Simulation summary

r2SCAN+rVV10 gives the band of the O-H stretch of weakly hydrogen-bonded OH bonded to Si (the lower in wavenumber of 2 such; 2 modes per cell) at the reacting site before the step O-H* + Mo(NMe2)4 → O-Mo(NMe2)3* + HNMe2 on (101)-oriented alpha-cristobalite SiO2 with 4.9 Q3 Si-OH surface sites per nm² (slab model with a cell area of 1.6 nm²) (remark: not checked against measurements) an infrared intensity (per cell, field normal to the surface) of 36 km/mol.